{"compound": "zircon-type yttrium orthovanadate", "method": "DFT (r2SCAN)", "energy required to separate the solid into free neutral atoms [eV atom⁻¹]": 6.64}